Calculated properties

r2SCAN+rVV10 predicts that a shorted FeCAP made of (111)-oriented Pca21 Hf0.5Zr0.5O2 and Ru(0001) electrodes (6 cation planes thick, ordered alloy, hcp Ru strained to fit the film, abrupt single-domain model, polarization counted from cubic fluorite, with 1/2 O added and 1/2 H added for each outermost cation at its top interface) (remark: not checked against measurements) has a difference in average electron barrier height of the two interfaces (polarization up minus down) of 0.10 eV, a Eup − E_down per unit area of -0.55 J m⁻² and a top-electrode voltage that equalises the energies of the two polarisation states (to first order) of 0.75 V.
TASK on r2SCAN+rVV10 geometries predicts that a shorted capacitor of polar (Pca21) Hf0.5Zr0.5O2 (001) between Mo(110) electrodes (8 cation planes thick, ordered alloy, bcc Mo strained to fit the film, abrupt single-domain model, polarization counted from cubic fluorite, with 1/6 O added for each outermost cation at its top interface) (remark: not checked against measurements) has a difference in average electron barrier height of the two interfaces (polarization up minus down) of 0.10 eV.
r2SCAN+rVV10 gives a shorted FeCAP made of (001)-oriented Pca21 Hf0.5Zr0.5O2 and W(110) electrodes (8 cation planes thick, ordered alloy, bcc W strained to fit the film, abrupt single-domain model, polarization counted from cubic fluorite, with 1/6 O removed for each outermost cation at its top interface) (remark: not checked against measurements) a difference in average electron barrier height of the two interfaces (polarization up minus down) of -0.05 eV, a Eup − E_down per unit area of 0.09 J m⁻² and a top-electrode voltage that equalises the energies of the two polarisation states (to first order) of -0.07 V.